Computed values

formula & space group & case & theory & remark & formation energy [eV] \\
\hline
SrCaAg2As2 & P-3m1 & neutral As interstitial, 24-atom cell, from the pure elements & HSE & doubtful: it includes the strain energy of another functional's geometry & 2.07 \\